Computed values

Q: What does r²SCAN+rVV10//rev-vdW-DF2 give for CO adsorbed on Mo(110) (remark: the same calculation in rev-vdW-DF2 missed its lab check)?
A: The E<sub>ad</sub> (negative = bound) is -2.17 eV and the E<sub>f</sub> [CH<sub>4</sub>(g)/H<sub>2</sub>O(g)/H<sub>2</sub>(g) reference] is 0.90 eV.

Task: estimate the ωB97M-V/SMD//B3LYP-D4 result for the aqueous cleavage of the Ge-Si bond of GeH-Si at a corner of a ten-atom cage cut from silicon and capped with H, as on a (111) face, with Si elsewhere (a cluster model of SiGe) by HF (3 further explicit waters, etchant at 1 mol/L, direct path with no adduct) (remark: this method missed its lab check; ωB97M-V's barriers for Ge and SiGe are far above those from measured etch rates).
Answer: in vacuo electronic energy contribution to the free energy of activation at 25 °C 197.7 kJ/mol, continuum solvation contribution to the Gibbs energy of activation at 25 °C -57.3 kJ/mol, zero-point energy contribution to the Gibbs free energy of activation at 25 °C -3.8 kJ/mol, thermal contribution to the activation enthalpy (excluding zero-point energy) at 25 °C 4.5 kJ/mol and −TΔS contribution to ΔG‡ at 25 °C 42.9 kJ/mol

Task: estimate the r²SCAN+rVV10 result for the etch step (*O)4Si + HF(g) + NH3(g) → (*O)3SiF + *OH + NH3(g) (HF breaking the Si-O back bond, with NH3 as the proton's relay) on bare α-quartz SiO2(0001), closed by siloxane bridges (1.44 nm² cell) (remark: the saddle covers only part of the step).
Answer: zero-point energy correction to the barrier relative to the adsorbed reactant -0.01 eV and ΔE<sub>ZPE</sub> of the transition state vs. separated reactants 0.14 eV

Task: estimate the GGA-PBEsol result for a periodic anatase TiO<sub>2</sub>/ZrO<sub>2</sub> (001) heterostructure (3 and 1 cation planes in turn, stress-free, space group C2, the ideal anatase cell's axes a ≤ b) (remark: the same calculation in r2SCAN+rVV10 missed its lab check; the cell is polar, so this may be a frozen ferroelectric's response).
Answer: soft TO mode frequency for E ∥ a 138 cm⁻¹, polar soft-mode frequency ω<sub>SM</sub> along b 138 cm⁻¹, c-axis soft-mode frequency 138 cm⁻¹, fraction of the a-axis ionic permittivity due to the soft mode 0.10, b-axis soft-mode contribution normalized to the b-axis ionic dielectric constant 0.10 and soft-mode share of the c-axis lattice permittivity 0.12